According to optB88-vdW//rev-vdW-DF2, the dissociation step *RuH₂(PF₃) → *RuH₂ + *PF₃ on the (110) facet of RuAl terminated by both Al and Ru (remark: the same calculation in rev-vdW-DF2 missed its lab check; a ligand is bound by another atom than usual; the saddle has no imaginary mode on a rigid slab) has a reaction barrier measured from the adsorbed reactant of 0.12 eV.

At the r2SCAN ΔSCF level, an O atom (neighbours Zn at 1.88 Å (which has 4 O), In at 2.02 Å (5 O), In at 2.08 Å (6 O); 3.49 Å from the defect) at an O vacancy (charge +2; the missing O was bonded to 4 In; nearest metals In at 2.3 Å, In at 2.7 Å, In at 2.7 Å, In at 2.9 Å and In at 3.5 Å) in non-crystalline In-Zn oxide of metal composition In:Zn = 5:1 (remark: not checked against measurements; a learned potential made the glass; includes a lasting rearrangement of the glass; without the cell's charged background, about 0.2 eV higher per unit of positive charge) shows an O 1s chemical shift in binding energy, referenced to the average of all O sites in the defect-free film of -0.06 eV.

According to HSE06 on r2SCAN geometries, an O atom (bonded to 1 In and 3 Zn; 3.25 Å from the defect) at interstitial H (charge -1; as H on metal; nearest metals Zn at 1.6 Å, Zn at 1.7 Å, In at 2.8 Å, Zn at 2.8 Å and Zn at 3.3 Å) in non-crystalline In-Zn oxide of metal composition In:Zn = 1:2 (remark: such values missed their lab check; a learned potential made the glass; usually not the lowest form at this charge) has a ¹⁷O NMR quadrupolar coupling parameter C_Q of -1.51 MHz.

According to r2SCAN molecular dynamics, the recoil ejection of H from the surface of HF-modified H-Si(110) (originally one H on each top Si, 3.2 HF/nm² added) (PKA: H with 1 H–Si bond to the surface, depth from topmost atom: 0.03 Å, direction: outward normal, cell: 1.25 nm², temperature: 0 K) (remark: not checked against measurements) has an estimated outward kinetic energy of the ejected H atom after a recoil of 4.369 eV of 0.14 eV and an estimated outward kinetic energy of the ejected H atom after a recoil of 5.711 eV of 1.61 eV.

According to HSE, Gd on Al's site in rhombohedral LaAlO3 (space group R-3c) (remark: r2SCAN misplaces the host's 4f levels; the host's gap may be too narrow) has an E(0/+) - E_VBM of 0.41 eV and an E_CBM - E(0/+) of 5.07 eV.

According to HSE, a F interstitial defect next to a Nb dopant on a Hf site (Fᵢ–Nb(Hf)) in monoclinic hafnium dioxide (charge -1, spin 1/2, about C1 symmetry, nucleus: Hf with 7 O at 2.05 to 2.26 Å, 3.42 Å from the atom with the most spin) (remark: hardly checked against measurements for such a metal; the isotropic part lacks core polarization) has a smallest-magnitude principal value of the ¹⁷⁷Hf hyperfine tensor of 7.74 MHz, an intermediate-magnitude principal value of the ¹⁷⁷Hf hyperfine tensor of 8.45 MHz and a ¹⁷⁷Hf A-tensor eigenvalue of largest magnitude of 9.96 MHz.

According to PBEsol ΔSCF on r2SCAN geometries, K on Sn's site next to interstitial H in alpha-SnO (space group P4/nmm) (charge 0, atom: O with 1 H at 0.98 Å, 3 Sn at 2.28 to 2.39 Å and 1 K at 2.79 Å, 1.0 Å from the defect) (remark: such values missed their lab check) has a change in oxygen 1s binding energy from its perfect-crystal value of 1.27 eV.

According to rev-vdW-DF2, the band of the bend of OH bonded to two Zn (the lower in wavenumber of 2 such; one mode per cell) at the reacting site before the step O-H* + Si(OEt)4 → O-Si(OEt)3* + EtOH on a-InGaZnO₄ (6.9 OH/nm²) (cell area 1.2 nm²) (remark: such values missed their lab check in r2SCAN+rVV10; one small patch, and a learned potential made the glass; less sure, as it couples to atoms that were held) has a vibrational frequency in the harmonic approximation of 562 cm-1.

According to transition-state theory on rev-vdW-DF2//r2SCAN+rVV10, the etch step (*N)2(*NH)SiH + HF(g) + H2O(g) → (*N)(*NH)SiHF + *NH + H2O(g) (HF breaking the Si-N back bond (to *N), with H2O as the proton's relay) on β-Si₃N₄(0001) surface with 6.0 Si-H and 6.0 NH groups per nm² (1.50 nm² surface cell) (remark: r2SCAN+rVV10 missed its lab check on barriers) has a base-10 logarithm of the first-order rate constant in s⁻¹ for reaction of the adsorbed reactant at 25 °C of -3.0, a base-10 logarithm of the first-order rate constant in s⁻¹ for reaction of the adsorbed reactant at 250 °C of 3.6 and a base-10 logarithm of the first-order rate constant in s⁻¹ for reaction of the adsorbed reactant at 600 °C of 7.2.

At the HSE level, near-interfacial O_i defect in an a-Al₂O₃/a-In₃GaZn₂O₈ stack (2.6 Å from interface 2 on the a-In₃GaZn₂O₈ side, q = +1: 1 O + 1 Zn neighbours, q = -2: 1 Ga + 1 In + 1 Zn neighbours) (remark: one site in one model; the glass itself may hold the carrier; its depth differs with its charge; this method missed its lab check; includes rebonding) shows a mass-weighted distortion ΔQ (0/-2) of 14.4 amu^½ Å.

According to optB88-vdW//rev-vdW-DF2, Al(N,N'-diisopropylacetamidinate)Cl₂ adsorbed on Al-terminated NiAl(100) (iPr-amd: N,N'-diisopropylacetamidinate) (remark: the same calculation in rev-vdW-DF2 missed its lab check on binding energies) has a harmonic Gibbs free energy of adsorption at 10 Pa and 200 °C of -1.15 eV, a harmonic Gibbs free energy of adsorption at 10 Pa and 300 °C of -0.80 eV and a harmonic Gibbs free energy of adsorption at 10 Pa and 400 °C of -0.46 eV.

According to r2SCAN with semicore states, a Zn atom (bonded to 4 O at 1.91 to 1.99 Å) in non-crystalline Ga-Zn oxide of metal composition Ga:Zn = 1:1 (defect-free quenched configuration #7) (remark: such values missed their lab check; a learned potential made the glass) has a ⁶⁷Zn C_Q of 19.4 MHz.

According to r2SCAN with half a core hole, an O atom (neighbours Ga at 1.84 Å (which has 5 O), Ga at 1.90 Å (5 O), In at 2.12 Å (6 O)) in non-crystalline In-Ga oxide of metal composition In:Ga = 1:2 (quenched, defect-free, sample ID 4, 1 eV broadening applied, energy calibrant: measured ZnO peak) (remark: not checked against measurements; a learned potential made the glass) has a peak absorption cross section at the oxygen K edge (1st peak out of 2) of 1.08 Mb and a peak absorption cross section at the oxygen K edge (2nd peak out of 2) of 0.95 Mb.

At the ωB97M-V//ωB97X-D3(BJ) level, the reactant complex of the gas-phase ligand exchange Cu(iPr-amd) + TiCl4 → CuCl + Ti(iPr-amd)Cl3 (singlet; iPr-amd: N,N'-diisopropylacetamidinate) (remark: not checked against measurements) shows a ΔH(298 K) relative to separated reactants of -93.0 kJ mol⁻¹.

According to r2SCAN+rVV10//rev-vdW-DF2, SiCl4 adsorbed on Ru/Si-terminated CsCl-type RuSi(110) precovered with 16.5 Ru per nm² (surface cell area 0.97 nm²) (remark: the same calculation in rev-vdW-DF2 missed its lab check on clean surfaces; the program warned about an electronic state) has an adsorption energy (negative values indicate binding) of -1.12 eV.

According to PBEsol ΔSCF on r2SCAN+rVV10 geometries, a C atom (in C2H5Ga; bonded to 3 H and C) of the adsorbed product of the step O-H* + O-GaEt2* → (O)2GaEt* + C2H6 (earlier: GaEt3 binds at O-H and loses Et as C2H6) on hydroxylated α-Al₂O₃(0001) surface with 15.3 bridging OH groups per nm² (0.73 nm⁻² coverage) (remark: not checked against measurements; the product may have lower forms) has a C 1s core-level shift (CLS) referenced to the C atom with 3 H and one C as neighbors in an isolated GaEt3 molecule of -0.88 eV.